We ran r2SCAN molecular dynamics on one impact of a neutral 25 eV Ar atom on β-Si3N4(0001) surface with 6.0 NH2/nm² and 6.0 NH/nm² (incident along the normal, on a line that passes 1.55 Å from H 0.1 Å above the top and 0.40 Å from H 0.8 Å below the top, slab at 0 K) (remark: one trajectory, not a mean) and found that its maximum depth d_max of Ar below the topmost host atom (negative above it) is 1.19 Å, its minimum projectile–H distance along the trajectory is 1.64 Å, its minimum projectile–N distance along the trajectory is 1.75 Å, its minimum projectile–Si distance along the trajectory is 2.42 Å, its maximum recoil energy Er,max of Si slab atoms is 1.23 eV and its maximum recoil energy Er,max of N slab atoms is 7.56 eV.